Computed values

Within r²SCAN+rVV10, the etch step (*N)2SiF2 + H2O(g) → (*N)SiF2(OH) + *NH (H2O breaking the Si-N back bond; once the site has reacted with 1 HF; the site also has a dative bond to *NH2) on F/NH-terminated β-Si₃N₄(0001) (6.0 F/nm², 6.0 NH/nm²) (cell area 1.50 nm²) is found to have a Δμz per cell (TS − initial surface, z pointing out of the surface) of 0.01 e Å.

Within r²SCAN+rVV10, the etch step (*Ge)GeH3 → *GeH + GeH2(g) (GeH2 leaving; once the site has reacted with 2 H2) on Ge(111), with one H on each top Ge atom (1.25 nm² cell) (remark: the saddle covers only part of the step) is found to have a Δμz per cell (TS − initial surface, z pointing out of the surface) of 0.01 e Å and a q_Hirshfeld(reacting H, TS) of -0.04 e.

Within r²SCAN+rVV10, the etch step HCl(g) → Cl (on 1 In) + H (on 1 As) (HCl splitting its H-Cl bond, starting over In and As) on clean In₀.₅Ga₀.₅As(110) (cell area 1.46 nm²) (remark: the alloy is an ordered stand-in) is found to have a change in surface-normal dipole per cell with products adsorbed vs. the pre-reaction surface (outward positive) of -0.25 e Å.

Within r²SCAN+rVV10, the etch step (*Ge)(*Si)GeCl2 + H(g) → (*Si)GeHCl2 + *Ge• (H• breaking the Ge-Ge back bond; once the site has reacted with 1 Cl2) on Cl-terminated Si₀.₅Ge₀.₅(100)-(2×1) with one Cl per dimer atom (at a site with one Ge that starts bonded to Cl at 2.18, Cl at 2.27, Si at 2.44 and Ge at 2.52 Å, whose 2.52 Å bond breaks, 1.22 nm² cell) (remark: includes the strain of a crowded layer; one random arrangement of the alloy; other bonds change too) is found to have a change in surface-normal dipole per cell with products adsorbed vs. the pre-reaction surface (outward positive) of 0.10 e Å.